Calculated properties

BiVO4 in No. 14 was studied in r²SCAN+U, where its shear modulus equals 30 GPa and its Young's modulus equals 74 GPa.
Pd6Au2O9 in No. 15 was studied in DFT (r2SCAN), where its magnetic moment equals 0.0 μB per atom.